First-principles data

orthorhombic ScRu6Ga5 (Immm) by r2SCAN => shortest Ru–Ga bond length 2.57 Å, shortest Sc–Ru bond length 2.69 Å
monoclinic Hf8CoAu2 (C2/m) by r2SCAN => shortest Hf–Au bond length 2.75 Å, shortest Hf–Co bond length 2.75 Å